Computed values

Within DD-r2SCAN, a substitutional Nb atom in diamond (carbon) (charge-state-specific ground-state geometry) is found to have a P$_{min}$ (q = +1, E$_{F}$ at VBM), lowest principal value of the elastic dipole tensor P$_{ij}$ (P > 0 for expansion) of 19.7 eV, an elastic dipole P$_{mid}$ (intermediate eigenvalue, positive for outward expansion of the crystal), charge +1, E$_{F}$ = VBM of 54.5 eV and a maximum principal elastic dipole, charge +1, E$_{F}$ − E$_{VBM}$ = 0 (positive for expansion) of 54.5 eV.

the gas-phase dissociative ionization e⁻ + AlMe(nBu) → AlMe⁺ + nBu + 2 e⁻ was studied in PBE0-D3(BJ)//ωB97X-D3(BJ) (remark: not checked against measurements), where its thermochemical threshold E$_{th}$(0 K) equals 9.42 eV.

Within r2SCAN on HSE06 geometries, the Ni interstitial in 4H-carborundum (space group P6$_{3}$mc, no. 186) (4H polytype, charge +2, spin 1, about C3v symmetry, nucleus: Si with 4 C at 1.85 to 1.94 Å and 1 Ni at 2.56 Å, 2.56 Å from the atom with the most spin, mean of 3 alike) (remark: the isotropic part lacks core polarization) is found to have an isotropic part of the ²⁹Si hyperfine tensor of -3.75 MHz and a ²⁹Si dipolar hyperfine coupling T (A∥ = a$_{iso}$ + 2T) of -0.94 MHz.

wurtzite AlN with Be on 8.33% of the cation sites and Zr on 8.33% of the cation sites (stress-free, one quasi-random Al40Be4Zr4N48 cell) was studied in HSE06, where its static dielectric constant perpendicular to c at fixed strain equals 8.95 and its c-axis static dielectric constant, strain-clamped equals 13.49.

one magnesium atom on an unsupported 1H-phase MoTe$_{2}$ monolayer with one tellurium vacancy on the upper side (as adsorbed, bottom-side approach) was studied in r2SCAN+rVV10 (remark: this method missed its lab check), where its h above the central plane of the sheet equals -3.78 angstrom.

clean p(2×2) Si(100) with tilted (buckled) surface dimers and adsorbed TiBr$_{4}$ (adsorbed without dissociation, 0.85/nm²) was studied in RPBE-D3//r2SCAN+rVV10 (remark: the same calculation in r2SCAN+rVV10 missed its lab check; partly dissociated, with a bond stretched by over 18%; the gap nearly closes, so it's sensitive to the cell and method; at best metastable, as a reacted form is lower in r2SCAN+rVV10), where its E$_{slab}$+ads − E$_{slab}$ − E$_{ads}$,free equals -1.77 eV.

Within r2SCAN+rVV10, w-Al$_{0.75}$Sc$_{0.25}$N:La with La at 8.33% of cation sites (ε = +2% (biaxial), (0001) film, Al$_{32}$Sc$_{12}$La$_{4}$N$_{48}$ SQS supercell, collective wurtzite-to-wurtzite inversion via the layered-hexagonal geometry) is found to have a V/N$_{cation}$ at the transition state of 22.35 Å³, a c/a ratio in the transition-state geometry of 1.364 and a calculated E$_{gap}$ (at the transition state) of 1.81 eV.

A vacancy of Hf next to interstitial H in HfZrO4 (space group Pc) (an ordered alloy, in its lowest form at each charge) was studied in DD-r2SCAN (remark: not checked against measurements), where its P$_{min}$ (q = -1, E$_{F}$ at VBM), lowest principal value of the elastic dipole tensor P$_{ij}$ (P > 0 for expansion) equals -2.1 eV, its elastic dipole P$_{mid}$ (intermediate eigenvalue, positive for outward expansion of the crystal), charge -1, E$_{F}$ = VBM equals 8.1 eV and its maximum principal elastic dipole, charge -1, E$_{F}$ − E$_{VBM}$ = 0 (positive for expansion) equals 14.8 eV.